Ba3Nb4O12 (Im-3m) by r2SCAN -> high-energy cut-off of the phonon spectrum 96 meV
Ti2Ge3Si (#51) by r2SCAN -> high-energy cut-off of the phonon spectrum 42 meV
Ca2CuAl3 (P63/mmc) by r2SCAN -> high-energy cut-off of the phonon spectrum 42 meV
lutetium iridium germanide Lu4Ir7Ge6 (#229) by PBEsol+SOC -> high-energy cut-off of the phonon spectrum 33 meV
C15 NbCr2 (#227) by r2SCAN -> high-energy cut-off of the phonon spectrum 51 meV
Pd4Au3In (I4/mmm) by PBEsol+SOC -> high-energy cut-off of the phonon spectrum 24 meV
intermetallic Sr2Ca6Ir (#225) by PBEsol+SOC -> high-energy cut-off of the phonon spectrum 27 meV
intermetallic Ni2CuAl (#123) by r2SCAN -> high-energy cut-off of the phonon spectrum 43 meV
Ga8As7P (#216), conduction-band electrons by PBEsol on HSE06 bands -> high-energy cut-off of the phonon spectrum 42 meV
CrB-type HfPt by r2SCAN -> high-energy cut-off of the phonon spectrum 20 meV
platinum lead silicide Pt5PbSi (#123) by PBEsol+SOC -> high-energy cut-off of the phonon spectrum 48 meV
barium nickel silicide BaNi2Si2 (#63) by r2SCAN -> high-energy cut-off of the phonon spectrum 52 meV
erbium copper silicide Er3Cu4Si4 (#71) by r2SCAN -> high-energy cut-off of the phonon spectrum 50 meV
β-GaS (P63/mmc), holes by PBEsol on HSE06 bands -> high-energy cut-off of the phonon spectrum 45 meV
LaNiP (P63/mmc) by r2SCAN -> high-energy cut-off of the phonon spectrum 40 meV
TiRhSi (Pnma) by r2SCAN -> high-energy cut-off of the phonon spectrum 52 meV
cubic CuIr2S4 by r2SCAN -> high-energy cut-off of the phonon spectrum 50 meV
LaIr2GeSi (#107) by r2SCAN -> high-energy cut-off of the phonon spectrum 48 meV
Ca2Pd2Ag (Immm) by r2SCAN -> high-energy cut-off of the phonon spectrum 28 meV
β-InSe, hole-type charge carriers by PBEsol on HSE06 bands+SOC -> high-energy cut-off of the phonon spectrum 28 meV
aluminum titanium nitride AlTiN2 (#123) by r2SCAN -> high-energy cut-off of the phonon spectrum 87 meV
hexagonal Li2O2 (P63/mmc), holes by PBEsol on HSE06 bands+SOC (remark: At their thermal speed the carriers would travel less than 0.5 nm between collisions, so transport in bands, which the calculation assumes, doesn't hold) -> high-energy cut-off of the phonon spectrum 100 meV
Hf4BN3 (#221) by PBEsol+SOC -> high-energy cut-off of the phonon spectrum 86 meV
palladium silicide Pd2Si (#189) by r2SCAN -> high-energy cut-off of the phonon spectrum 51 meV